Simulation summary

## amorphous InGaZnO4, Ga atom (bonded to 4 O; 3.34 Å from the defect) at interstitial H (charge -1; as H on metal; nearest metals Ga at 1.7 Å, Zn at 1.7 Å, Zn at 2.7 Å, Ga at 3.3 Å and Ga at 3.3 Å)
LAK on r²SCAN geometries results
remark: such values missed their lab check; a learned potential made the glass; usually not the lowest form at this charge; includes a lasting rearrangement of the glass
⁷¹Ga C_Q: -12.4 MHz

## orthorhombic Sb2Se3, Sn_{Se} center, at the 4c position, 3 × Sb at ⟨d⟩ = 2.87 Å, Δμ = 0 for every species exchanged, relative to its elemental phase
r²SCAN+rVV10 with HSE06 band edges results
remark: not checked against measurements
midgap formation energy: 1.31 eV
most stable charge state with the Fermi level at midgap: 0.00 e

## cubic GaAs, Ga_{As}-Ga_{As} pair, charge -1, spin 1/2, about C1 symmetry, nucleus: As with 4 Ga at 2.45 to 2.49 Å, 4.14 Å from the atom with the most spin
HSE results
remark: sensitive to the k-mesh; the sign means little, as η is near 1
arsenic-75 quadrupolar coupling constant CQ: -16.5 MHz
η: 0.93

## uncharged 180° domain wall in a CuInP2S6-type monolayer of CuSbP2S6, started between two rows of mobile ions, two walls per 4 cells
DFT-LDA results
remark: not checked against measurements; the wall may be at a saddle, and functionals differ widely
domain wall energy (negative if stripe domains are favored): -6.93 meV/Å
wall width (steepest-slope definition, between rows): 5.7 angstrom
maximum polar displacement within a domain as a fraction of the single-domain value: 0.96